PBEsol+D3(BJ) run on triclinic C22H12N2O2S (P-1, triclinic), at 1.5 GPa (remark: doubtful) finished: mh* (harmonic average over directions) = 5.432 m₀